First-principles data

bare β-Ga2O3(010), reaction Ga* + Hacnac(g) → Ga(acnac)* + H* (on O) (acnac = 4-iminopent-2-en-2-olate) at a top Ga atom (originally bonded to 3 O), 1.37 nm² cell; HSE06-D3(BJ)//r2SCAN+rVV10 (remark: not checked against measurements; the surface is metastable, as it has a lower form); reaction energy of the ligand's uptake -3.95 eV
m-HfO2, niobium–hydrogen complex (Nb(Hf)–H(i)), spin magnetic moments of 1 and 0 μB in charge states +1 and 0, respectively, metastable in charge state +1; DD-r2SCAN (remark: a lower electronic state was found; one vibration describes it poorly; the host also self-traps holes; such values missed their lab check); emission width at 0 K (hole capture at charge 0) 0.55 eV
RuF5* → RuF4* + F* on RuAl(100), Al-terminated, 5.6 CH3 nm⁻² precoverage, slab area 1.07 × 10⁻¹⁴ cm² per cell; harmonic transition-state theory on optB88-vdW//rev-vdW-DF2 (remark: the same calculation in rev-vdW-DF2 missed its lab check on clean surfaces' barriers; the layer rearranges into a higher form than its reference, and a lower one may exist; any barrier to entering the layer is left out); log10 of the reaction probability per collision from the gas (300 °C, if the layer doesn't block it) 0.0
bare β-Si3N4(0001), reaction H2O → OH* + H* (dissociative adsorption), simulation box cross-sectional area: 1.50 nm2; HSE06-D3(BJ)//r2SCAN+rVV10 (remark: not checked against measurements); reaction energy (from the separated reactants to the product, at the best site found) -4.13 eV
wurtzite AlN with 8.33% Be and 8.33% Sn on the cation sublattice, no applied stress, one quasirandom Al40Be4Sn4N48 supercell, single-domain homogeneous reversal by way of the h-BN-type structure; r²SCAN (remark: not checked against measurements); switching barrier 262.2 meV per formula unit; energy of the reversed state relative to the start, with the dopants left in place 1.1 meV per formula unit; spontaneous polarization (half the charge switched along c) 133.1 μC/cm²
In1 P1, indium-site rhenium (Re(In)), ground-state structure at each charge state q; r²SCAN; transition level above valence band (+1/0) 0.37 eV; pressure coefficient of the transition level's height above the valence band (+1/0) -19 meV/GPa; pressure coefficient of the transition level's depth below the conduction band (+1/0) 104 meV/GPa
h-BN, silicon–vacancy complex (Si(B)–Va(B)), experimental lattice constants, q = 0; r²SCAN (remark: such values missed their lab check); initial-state N 1s binding-energy shift from the perfect crystal (one atom 3.9 Å from the defect's centre) 0.01 eV
amorphous Ta2O5, one triplet O2 molecule, at one cell's bottleneck, in a ring of 6 Ta and 6 O atoms, centred 1.67 Å from the nearest atom of the undisturbed glass, closest contact O to O 2.32 Å; r2SCAN+rVV10 (remark: not checked against measurements; a learned potential made the glass; bonds of the glass change; the search can miss sites where the gas takes an electron or reacts); barrier to permeation (highest point of the easiest path through the glass, relative to the free gas) 1.99 eV; barrier to diffusion (highest point of the easiest path through the glass, relative to the lowest site) 2.06 eV; zero-point correction to the barrier to permeation 0.06 eV